crystal  symmetry  theory  wavelength at the reflectance minimum [nm]  R_min at the reflectivity dip [%]
SnSr2Zn5  Cmcm  r2SCAN meta-GGA  450  51